First-principles data

## Pt5In (P-62m), +1.6% isotropic strain within the (0001) plane
DFT-r2SCAN results
lowest q = 0 optical phonon frequency ν_opt (minus sign if imaginary): 62.42 cm⁻¹

## CaMnCr4Se8 (F-43m), under uniaxial strain of +1% in the [111] direction
DFT-PBEsol results
lowest q = 0 optical phonon frequency ν_opt (minus sign if imaginary): 73.30 cm⁻¹

## cubic antiperovskite La3AlN
MACE-MPA-0 (machine-learned potential) results
lowest q = 0 optical phonon frequency ν_opt (minus sign if imaginary): 44.31 cm⁻¹

## Nb2Ta (C2/m)
DFT-HSE06 results
lowest q = 0 optical phonon frequency ν_opt (minus sign if imaginary): 136.8 cm⁻¹

## TaPd (P4/nmm), +3% equibiaxial strain in (001), other strain components zero
EAM (force field) results
remark: doubtful: it relaxed to a cell whose proportions differ from the given one's by over 8%
lowest q = 0 optical phonon frequency ν_opt (minus sign if imaginary): 102.7 cm⁻¹

## wurtzite silicon carbide, [11-20], [1-100] shear strain component = +4.5%
DFT-PBEsol results
lowest q = 0 optical phonon frequency ν_opt (minus sign if imaginary): 249.6 cm⁻¹
direction-averaged optical dielectric constant: 7.171
direction-averaged n(0): 2.678
measured: unstrained SiC (2H, P63mc): electronic permittivity 6.51 (in the basal plane), refractive index 2.6686 (at 500 nm)

## Ge5S3Se2 (Immm)
DFT-PBEsol results
lowest q = 0 optical phonon frequency ν_opt (minus sign if imaginary): -96.37 cm⁻¹

## Na2Li2SnO4 (C2/m)
DFT-r2SCAN results
lowest q = 0 optical phonon frequency ν_opt (minus sign if imaginary): 156.8 cm⁻¹
direction-averaged optical dielectric constant: 2.953
direction-averaged n(0): 1.718